| formula | case | method | remark | interatomic distance between bonded O and Si atoms [Å] | shortest H-bond length H···A (accepted from O) [Å] | d(H···A) of the H-bond accepted from N [Å] |
|---|---|---|---|---|---|---|
| α-cristobalite SiO2(101) with 4.9 Q³ silanols/nm² | surface O atom (bonded to Si; accepting an H bond from N, accepting 2 H bonds from O; level with the adsorbate-free surface's top heavy atom) beside reacted N,N'-diisopropyl-N'',N''-dimethylguanidine (turned into C9H22N3 (with H from the slab, with no bond to the surface)), adsorbate coverage of 0.61 per nm² | r2SCAN+rVV10 | other products may be lower | 1.58 | 1.95 | 1.63 |